{"formula": "monoclinic ZrO2", "case": "Ti replacing Zr (Ti_Zr), charge -2, spin 1, about C1 symmetry, nucleus: O with 3 Zr at 2.12 to 2.18 Å and 1 Ti at 2.35 Å, 2.35 Å from the atom with the most spin", "xc": "HSE06", "isotropic ¹⁷O hyperfine coupling a [MHz]": 0.80, "axial ¹⁷O hyperfine coupling b (A∥ = a + 2b) [MHz]": 0.70, "quadrupole coupling eQVzz/h of ¹⁷O [MHz]": 0.85, "field-gradient asymmetry η": 0.76, "net spin on the atom (in its Voronoi cell) [electrons]": 0.031, "net p spin on the atom (in its PAW sphere) [electrons]": 0.003}